Simulation summary

| Formula | Symmetry | Functional | Result |
|---|---|---|---|
| CaMgLa4Se5S | Pm | r²SCAN | average nearest-neighbor distance around S (CN = 6) 2.937 angstrom; average nearest-neighbor distance around Se (CN = 6) 2.990 angstrom |
| Ge4Sn4Se3STe4 | Pm | GGA-PBEsol | average nearest-neighbor distance around S (CN = 6) 2.855 angstrom; average nearest-neighbor distance around Se (CN = 6) 2.959 angstrom |
| Sr6S5Se | C2/m | HSE | average nearest-neighbor distance around S (CN = 6) 3.030 angstrom |
| BaPb4Te2S3 | Imm2 | HSE | average nearest-neighbor distance around S (CN = 6) 3.108 angstrom |
| Sc4CNSeS | P2/m | r²SCAN | average nearest-neighbor distance around S (CN = 6) 2.660 angstrom |
| ordered PbSe0.25Te0.25S0.5 | Cmmm | r²SCAN | average nearest-neighbor distance around S (CN = 6) 3.092 angstrom |
| Y4BSe2S | Cmmm | r²SCAN | average nearest-neighbor distance around S (CN = 6) 2.990 angstrom |
| PbSn5SeS5 | P1 | GGA-PBEsol | average nearest-neighbor distance around S (CN = 6) 2.892 angstrom |
| Ge6TeSe2S3 | P1 | GGA-PBEsol | average nearest-neighbor distance around S (CN = 6) 2.761 angstrom |
| Ba6Se3S2 | C2 | r²SCAN | average nearest-neighbor distance around S (CN = 6) 3.234 angstrom; average nearest-neighbor distance around Se (CN = 6) 3.301 angstrom |
| Sc4AsSeS2 | Cmmm | r²SCAN | average nearest-neighbor distance around S (CN = 6) 2.681 angstrom |
| Pb5SnSe5S | Pm | HSE | average nearest-neighbor distance around S (CN = 6) 3.017 angstrom; average nearest-neighbor distance around Se (CN = 6) 3.073 angstrom |
| CaPbSn2Te2S2 | Imma | r²SCAN | average nearest-neighbor distance around S (CN = 6) 3.092 angstrom |
| ordered PbSnSe0.5S0.5Te | Pmm2 | r²SCAN | average nearest-neighbor distance around S (CN = 6) 3.067 angstrom |
| Pb2Sn8SeSTe8 | Cmmm | r²SCAN | average nearest-neighbor distance around S (CN = 6) 3.080 angstrom |